DFT results

Si3Ge (P-4m2) with Pb on 4.17% of the Si sites (1.5×10²¹ cm⁻³), ordered alloy, periodic array of neutral dopants, site beside 2 Si and 2 Ge, at the undoped r2SCAN lattice, site symmetry mm2, no spin-orbit coupling; LAK on r2SCAN geometries (remark: the same calculation in HSE06 missed its lab check; another form is close in energy, and other methods may prefer it); computed change in the gap between the host-like VBM and CBM on doping: -0.121 eV
a CuInP2S6-type monolayer of CuScP2Se6, uniform polarization reversal at fixed lattice, starting with the dipole pointing up, s is the path length over all atoms; r2SCAN+rVV10 (remark: not checked against measurements); signed offset of the mobile cation above the layer's midplane at s = 0.28 Å: 0.89 Å; signed offset of the mobile cation above the layer's midplane at s = 0.63 Å: 0.59 Å; signed offset of the mobile cation above the layer's midplane at s = 0.92 Å: 0.42 Å; signed offset of the mobile cation above the layer's midplane at s = 1.3 Å: 0.21 Å; signed offset of the mobile cation above the layer's midplane at s = 1.68 Å: 0.00 Å